Within HSE, rhombohedral Ca1 Se8 Ta4 [R-3m] is found to have a theoretical band gap of 0.00 eV.
Within r²SCAN, orthorhombic Dy1 F1 O4 S1 [Pnma] is found to have an effective mass of electrons along the crystallographic c axis of 0.96 m0, an a-axis electron effective mass of 1.3 m0 and an electron mass parallel to the b-axis of 2.5 m0.
Within r2SCAN+rVV10, triclinic C₁₀H₁₆O₅ [P-1] is found to have a VB1–VB2 splitting of 0.08 eV.
Within r2SCAN+rVV10, monoclinic Bi4 Ca3 Sr2 [P2₁/c] is found to have an enthalpy of formation of -1.07 eV/atom.
Within r2SCAN+rVV10, fibrous red P [P-1] is found to have a theoretical direct gap Eg^dir of 1.88 eV. In experiments on P (black phosphorus, Cmce), the band gap is 0.3 eV (bulk).
Within r²SCAN, orthorhombic ordered Zr₁.₅Ti₀.₅Sn [Ibam] is found to have an enthalpy of formation of -0.53 eV/atom.
Within r²SCAN, La8RhIn2 [C2/m] is found to have a La 5d orbital occupancy per atom of 2.3, a normalized first moment of the occupied La 5d projected density of states about EF of -1.33 eV, a La 4f orbital occupancy per atom of 0.1, a normalized first moment of the occupied La 4f projected density of states about EF of -1.09 eV, a Rh 4d orbital occupancy per atom of 8.2 and a normalized first moment of the occupied Rh 4d projected density of states about EF of -2.80 eV.
Within r²SCAN, trigonal Bi1 F6 Li1 Zn1 [P-31c] is found to have an enthalpy of formation of -2.71 eV/atom.
triclinic Cl3 V1 [P-1] was studied in r2SCAN+U+rVV10, where its elastic tensor component C44 equals 6.3 GPa, its elastic tensor component C55 equals 6.0 GPa, its elastic tensor component C66 equals 22.9 GPa, its elastic tensor component C14 equals -0.3 GPa, its elastic tensor component C15 equals -1.3 GPa and its elastic tensor component C16 equals 1.9 GPa.
Within r2SCAN+rVV10, orthorhombic Ca1 Cl4 Na1 Rb1 [Imma] is found to have a VB1–VB2 splitting of 0.00 eV.
Within r²SCAN, tetragonal B2 Fe1 Nb2 Ru5 [P4/mbm] is found to have a nearest-neighbour Ru–B distance of 2.16 Å, a nearest-neighbour Fe–Ru distance of 2.56 Å and a nearest-neighbour Nb–B distance of 2.59 Å.
Within r²SCAN, rhombohedral As2 Hf1 Y1 [R-3m] is found to have an interband contribution to ε2 at 3 eV of 10 and an interband contribution to ε2 at 5 eV of 12.